Calculations on H_i defect in amorphous In-Si oxide, cation ratio In:Si = 5:1 (charge -1, as a hydroxyl whose O is bonded to In at 2.17 Å, In at 2.25 Å, In at 2.46 Å, with the next O 2.09 Å from H) with r²SCAN (remark: a learned potential made the glass; this method's wavenumbers just missed their lab check) yield a harmonic vibrational frequency of the O-H stretch of 3657 cm⁻¹, a length of the O–H bond of 0.970 Å and a net charge on H by Bader partitioning of 0.57 e.
Calculations on gaseous WHCl2 (name: dichlorohydridotungsten) with PBE0-D3(BJ)//ωB97X-D3(BJ) (remark: the doublet is spin-contaminated, so the true gap may differ much) yield an electronic energy of the doublet relative to the quartet of 0.57 eV.
Calculations on an In atom (bonded to 5 O; 3.28 Å from the defect) at an O vacancy (charge +2; the missing O was bonded to 4 In; nearest metals In at 2.3 Å, In at 2.3 Å, In at 2.6 Å, In at 2.6 Å and In at 3.3 Å) in amorphous In-Ga-Zn oxide (In:Ga:Zn = 4:2:3) with LAK on r2SCAN geometries (remark: such values missed their lab check, which had only other elements; a learned potential made the glass) yield a ¹¹⁵In quadrupolar coupling constant C_Q of -108 MHz.
Calculations on the reaction CNH* → NH* + C* on Si-terminated TiSi(210) (axes b < c < a) with r2SCAN+rVV10//rev-vdW-DF2 (remark: not checked against measurements; the surface itself rearranges) yield a reaction energy E_rxn, non-interacting separate adsorbates of -0.55 eV.
Calculations on the reaction [C4H9O3P]H* + MoCl5 → [C4H9O3P]MoCl4* + HCl at a full inhibitor layer of butylphosphonic acid (bound by BuPO3H2 + OH* → PC4H10O3* + H2O; 3.3 per nm²), less one molecule per cell, on amorphous HfO₂ with 6.7 OH/nm² (1.19 nm² cell) with optB88-vdW//r2SCAN+rVV10 (remark: not checked against measurements; one patch of a glass that a learned potential made) yield a ΔE, separated reactants → separated products of -0.25 eV.
With optB88-vdW//r2SCAN+rVV10, we obtain for the reaction Ru(dmbd)(CO)3 → Ru(dmbd)(CO)2* + CO* (Ru(dmbd)(CO)3 = tricarbonyl(2,3-dimethylbutadiene)ruthenium) on clean (111) facet of Pt (1.07 nm² cell) (remark: r2SCAN+rVV10 missed its lab check on barriers; its electronic state is in doubt) a ΔETS (vs. separated reactants) of -2.27 eV.
Calculations on monoclinic (P21/c) Hf0.5Zr0.5O2 with Al on 3.12% of the cation sites, Ga on 3.12% of the cation sites and compensating vacancies on 1.56% of the O sites (stress-free, one quasi-random Hf15Zr15AlGaO63 cell) with GGA-PBEsol yield a ⟨ε^S⟩, static relative permittivity of 19.1, a smallest principal component of the clamped static dielectric tensor of 16.1, an intermediate principal value of the clamped static dielectric tensor of 19.9 and a largest principal low-frequency dielectric constant, clamped (fixed strain) of 21.5.
Calculations on the gas-phase reaction Zn(OiPr)2 + H2O → Zn(OH)(OiPr) + iPrOH with transition-state theory on CCSD(T)//PBE0-D3(BJ) (remark: not checked against measurements; the saddle lies below the separated products; the reactants first form a complex; the barrier from the reactants' complex may be much higher) yield a log10(k′/s⁻¹), with k′ the pseudo-first-order rate constant at 100 Pa co-reactant and 200 °C of 4.6, a log10(k′/s⁻¹), with k′ the pseudo-first-order rate constant at 100 Pa co-reactant and 300 °C of 4.1 and a log10(k′/s⁻¹), with k′ the pseudo-first-order rate constant at 100 Pa co-reactant and 400 °C of 3.8.
Calculations on an interstitial Cu solute atom in organically modified silicate glass (SiCOH) with two methyl groups to every three Si (charge 0, mean over cells' lowest sites) with HSE06 on r2SCAN geometries (remark: not checked against measurements; the glass is a bond-switching model) yield a solution energy relative to an isolated Cu atom of 0.22 eV.
With LAK on r2SCAN geometries, we obtain for an O atom (neighbours Ga at 1.78 Å (which has 4 O), Ga at 1.88 Å (5 O), Zn at 2.01 Å (4 O); 2.55 Å from the defect) at an O vacancy holding one H (charge -1; as H on metal; the missing O was bonded to 1 Ga and 2 Zn; nearest metals Zn at 1.6 Å, Ga at 1.7 Å, Zn at 2.1 Å, Zn at 2.8 Å and Zn at 3.7 Å) in amorphous InGaZnO4 of low density (5.24 g/cm³) (remark: such values missed their lab check; a learned potential made the glass; it may ionize in a larger cell; metals trap two of the electrons, and in HSE06 such forms are almost never as stable as charge +1; the sign means little, as η is near 1) a ¹⁷O quadrupolar coupling constant C_Q of 3.57 MHz and an EFG asymmetry parameter η of 0.85.
With r²SCAN, we obtain for a Mo atom (bonded to 1 O at 2.12 Å, 8 Mo at 2.61 to 3.17 Å and 2 Al at 2.66 to 3.06 Å; in the electrode's outer plane) in a stack of Mo(110)/a-Al₂O₃/Mo(110) (remark: one small model of the interface; the stack has a lower, rebuilt form) a Bader charge on Mo in the ground state of -0.06 e.
With PBEsol ΔSCF on r2SCAN+rVV10 geometries, we obtain for a Sb atom (bonded to 3 C, and to 3 Cu of the surface) of intact adsorbed SbMe3 on uncovered (111) face of copper (coverage 1.14 per nm²) (remark: its lab check passed, but had no case like this; its calibration, in a metal, may not carry over) a Sb 3d5/2 core-electron binding energy (CEBE) from EF on a scale anchored to one measured line of 529.02 eV.